Simulation summary

According to vdW-DF2, HfCl4 adsorbed on bare Rh(111) (coverage 1.01 per nm², intact) has a shortest Hf-Rh bond length between adsorbate and surface of 2.56 Å.